Calculated properties

formula & space group & functional & result \\
\hline
Ca₂CdS₄Zn & P4/mmm & GGA-PBE & calculated bandgap 0.00 eV \\
NaPb & P4/mmm & r²SCAN & D(E) averaged from about 0.2 eV below to about 0.2 eV above EF 0.432 states/eV per atom \\